Simulation summary

1. Ni$_3$Pt$_4$Co in C2/m, neutral nickel antisite on the platinum site ($\mathrm{Ni_{Pt}}$) (next to 6 Ni and 6 Pt), 24-atom cell: r2SCAN DOS within ~0.4 eV of E$_F$ 0.740 states/eV per atom, spin polarization near E$_F$ -53.65 %, M$_{tot}$ per cell 17.61 μB, maximum local spin moment 2.110 μB
2. In$_3$CuAg$_8$ in P3m1, neutral silver vacancy ($\mathrm{V_{Ag}}$) (site 6 of 8), 48-atom cell: LDA (remark: doubtful: the cells may differ in a second way, such as a distortion that only some of them made, so their differences needn't come from the stated change) DOS within ~0.4 eV of E$_F$ 0.305 states/eV per atom
3. YbNi2Si2 in I4/mmm, Co substituting for Ni, 1 in 10: r2SCAN+SOC (remark: doubtful) DOS within ~0.4 eV of E$_F$ 2.273 states/eV per atom
4. CuO in P42/mmc, Pd substituting for Cu, 1 in 16: r2SCAN (remark: doubtful: a missing or small moment may come from starting with too little spin, or none) DOS within ~0.4 eV of E$_F$ 0.552 states/eV per atom
5. ScPd5Te in P4/mmm: optB88-vdW DOS within ~0.4 eV of E$_F$ 0.390 states/eV per atom
6. hexagonal chromium heminitride, nitrogen-site boron ($\mathrm{B_{N}}$) (site 1 of 2), 11.1% B: PBEsol DOS within ~0.4 eV of E$_F$ 1.037 states/eV per atom, spin polarization near E$_F$ 2.99 %, maximum local spin moment 0.387 μB
7. TiHfN in P3m1: HSE06 DOS within ~0.4 eV of E$_F$ 0.559 states/eV per atom
8. Mo$_5$Nb$_6$Ge in C2/m, molybdenum-site tungsten ($\mathrm{W_{Mo}}$) (site 3 of 3), 1 in 10: r2SCAN DOS within ~0.4 eV of E$_F$ 0.588 states/eV per atom
9. Co$_3$MnLa$_2$As$_4$ in P$\bar{4}$m2: r2SCAN+rVV10 (remark: not the ground state) DOS within ~0.4 eV of E$_F$ 0.488 states/eV per atom, spin polarization near E$_F$ -25.97 %, maximum local spin moment 3.917 μB
10. AlIn$_5$N$_3$As$_3$ in Cm, neutral nitrogen vacancy ($\mathrm{V_{N}}$) (site 2 of 3), 36-atom cell: r2SCAN+D4 DOS within ~0.4 eV of E$_F$ 0.105 states/eV per atom
11. BiSc$_4$Te$_2$Se in P2/m, neutral tellurium vacancy ($\mathrm{V_{Te}}$) (site 1 of 2), 32-atom cell: PBEsol DOS within ~0.4 eV of E$_F$ 0.603 states/eV per atom
12. Ru$_7$Ta$_6$ in R$\bar{3}$m, neutral tantalum vacancy ($\mathrm{V_{Ta}}$) (16-fold site), 52-atom cell: PBEsol DOS within ~0.4 eV of E$_F$ 1.095 states/eV per atom
13. Zn$_8$Ir$_4$Ca in I4/mmm, iridium-site gold ($\mathrm{Au_{Ir}}$), 25% Au: r2SCAN DOS within ~0.4 eV of E$_F$ 0.348 states/eV per atom
14. In3Au2Sb5 in C2/m: r2SCAN DOS within ~0.4 eV of E$_F$ 0.502 states/eV per atom
15. Ga$_3$Sc$_4$Ge in Pmm2, gallium-site tin ($\mathrm{Sn_{Ga}}$) (site 1 of 3), 1 in 12: BEEF-vdW DOS within ~0.4 eV of E$_F$ 0.733 states/eV per atom
16. NiSi in Pmmn, Mg substituting for Ni, 1 in 16: r2SCAN DOS within ~0.4 eV of E$_F$ 0.326 states/eV per atom
17. dizirconium silicide (Zr$_2$Si) in I4/mcm, silicon-site rhenium ($\mathrm{Re_{Si}}$), 25% Re: r2SCAN+SOC DOS within ~0.4 eV of E$_F$ 0.811 states/eV per atom
18. W$_2$Nb$_2$CN$_3$ in P3m1, niobium-site titanium ($\mathrm{Ti_{Nb}}$) (site 1 of 4), 25% Ti: r2SCAN DOS within ~0.4 eV of E$_F$ 0.220 states/eV per atom
19. theta-TaN in P-6m2, Nb substituting for Ta, 25% Nb: TPSS DOS within ~0.4 eV of E$_F$ 0.071 states/eV per atom
20. La4GeP2 in Cmcm: vdW-DF3-opt2 DOS within ~0.4 eV of E$_F$ 0.699 states/eV per atom
21. Sn$_3$Ta$_2$SSe$_9$ in P1, neutral selenium vacancy ($\mathrm{V_{Se}}$) (site 1 of 9), 30-atom cell: rVV10 DOS within ~0.4 eV of E$_F$ 0.308 states/eV per atom
22. HfYGe in P4/nmm, neutral yttrium antisite on the hafnium site ($\mathrm{Y_{Hf}}$), 24-atom cell: HSE12s DOS within ~0.4 eV of E$_F$ 0.583 states/eV per atom
23. Ta8Nb2C5 in P-1, Mn substituting for Ta (site 1 of 4), 1 in 16: r2SCAN DOS within ~0.4 eV of E$_F$ 0.302 states/eV per atom, spin polarization near E$_F$ 11.95 %, M$_{tot}$ per cell 2.799 μB, maximum local spin moment 3.124 μB
24. FeCoHfSi2 in I-4m2: r2SCAN+rVV10 DOS within ~0.4 eV of E$_F$ 0.451 states/eV per atom
25. Pt$_9$TaY$_2$ in P4/mmm, neutral tantalum antisite on the platinum site ($\mathrm{Ta_{Pt}}$) (site 4 of 4), 24-atom cell: HSEsol DOS within ~0.4 eV of E$_F$ 0.301 states/eV per atom
26. Zn$_6$PdCo in P4/mmm, neutral cobalt vacancy ($\mathrm{V_{Co}}$), 32-atom cell: r2SCAN DOS within ~0.4 eV of E$_F$ 0.411 states/eV per atom
27. Co$_3$IrSi$_2$ in Pmc2$_1$, neutral iridium antisite on the cobalt site ($\mathrm{Ir_{Co}}$) (next to 4 Si), 24-atom cell: PBEsol DOS within ~0.4 eV of E$_F$ 0.832 states/eV per atom, spin polarization near E$_F$ -5.64 %, M$_{tot}$ per cell 3.173 μB, maximum local spin moment 0.520 μB
28. ordered RuGe$_{0.5}$Si$_{0.5}$ in Fm$\bar{3}$m: TM DOS within ~0.4 eV of E$_F$ 0.186 states/eV per atom
29. Zn$_2$AuMg in I4/mmm: r2SCAN DOS within ~0.4 eV of E$_F$ 0.222 states/eV per atom
30. Ca2Pd3Au in R-3m: rMS-RPBEl DOS within ~0.4 eV of E$_F$ 0.447 states/eV per atom
31. MoAl5 in C2/c, Re substituting for Mo, 1 in 6: HSEsol DOS within ~0.4 eV of E$_F$ 0.244 states/eV per atom
32. WPdNi2Ge2 in P4mm, neutral B interstitial, 24-atom cell: HISS DOS within ~0.4 eV of E$_F$ 0.341 states/eV per atom